Simulation summary

## NaLi3Be2Te3S (Cm)
HSE06 results
remark: doubtful: the cell and its end members may not have kept one structure
ΔE_mix vs. Cm NaLi3Be2S4 and Cm NaLi3Be2Te4: 11.07 meV per atom

## NaLi3Be2Te2S2 (Cm)
PBEsol results
remark: doubtful: the cell and its end members may not have kept one structure
ΔE_mix vs. Cm NaLi3Be2S4 and Cm NaLi3Be2Te4: 20.19 meV per atom